CaNi5 (P6/mmm)
functional: PBE
bulk modulus K: 126 GPa

Y2MnFePb2 (P-4m2)
functional: PET-OMat-S (machine-learned potential)
bulk modulus K: 65 GPa

rutile GeO2 (P42/mnm)
functional: RPBE
bulk modulus K: 193 GPa
observed: bulk modulus 265 GPa (rutile, single crystal, isothermal, K' assumed 4, diamond anvil cell XRD)

ZrSSe (P2/m)
functional: PET-MAD-S 1.6+D3(BJ) (machine-learned potential)
bulk modulus K: 35 GPa